{"compound": "magnesium manganese telluride (MgMn3Te4)", "space_group": "P-4m2", "method": "r2SCAN+rVV10", "elastic modulus c11 [GPa]": 59.9, "elastic modulus c12 [GPa]": 27.3, "elastic modulus c13 [GPa]": 36.5, "elastic modulus c33 [GPa]": 51.7, "elastic modulus c44 [GPa]": 16.5, "elastic modulus c66 [GPa]": 7.7}
{"compound": "C6H10N2Na2O10S2Zn", "space_group": "P21/c", "method": "r2SCAN+rVV10", "elastic modulus c46 [GPa]": -1.8}
{"compound": "Ca5Cu2Ir2O12", "space_group": "P1", "method": "r²SCAN", "elastic modulus c11 [GPa]": 151, "elastic modulus c12 [GPa]": 63.2, "elastic modulus c13 [GPa]": 69.4, "elastic modulus c22 [GPa]": 176, "elastic modulus c23 [GPa]": 64.5, "elastic modulus c33 [GPa]": 189}
{"compound": "C4H12F10N2Th2", "space_group": "P21/c", "method": "r2SCAN+rVV10", "elastic modulus c46 [GPa]": 1.8}